Crystal; Space group; Method; Result
SnAl2MgSb4; I-4, tetragonal; DFT-r2SCAN; E_f -0.23 eV atom⁻¹
TiGeTe4; Cmc21, orthorhombic; r²SCAN+D4; V/N 28.6 A^3/atom